With r²SCAN, we obtain for Sr4MgAsP7 (Cm) a mean distance from Sr to its 6 nearest neighbours of 3.109 Å and a mean distance from Mg to its 6 nearest neighbours of 2.918 Å.
With r²SCAN, we obtain for Sr2CaZn2P4 (C2/m) a mean distance from Sr to its 6 nearest neighbours of 3.139 Å and a mean distance from Ca to its 6 nearest neighbours of 2.975 Å.
With r2SCAN+rVV10, we obtain for SrBaGe4P4 (P2/m, no. 10) a mean distance from Sr to its 6 nearest neighbours of 3.072 Å and a mean distance from Ba to its 6 nearest neighbours of 3.128 Å.
Calculations on Sr3BaSSe3 (Pmmm, no. 47) with r²SCAN yield a mean distance from Sr to its 6 nearest neighbours of 3.146 Å.
Calculations on Ba3SrTe2Br4 (Pm) with r2SCAN+D3(BJ) yield a mean distance from Sr to its 6 nearest neighbours of 3.229 Å and a mean distance from Ba to its 6 nearest neighbours of 3.359 Å.
Calculations on Sr4AsSbBr2 (P2/m, no. 10) with r²SCAN yield a mean distance from Sr to its 6 nearest neighbours of 3.283 Å.
Calculations on CaSrBa2Te4 (Cmmm, no. 65) with HSE06 yield a mean distance from Sr to its 6 nearest neighbours of 3.465 Å.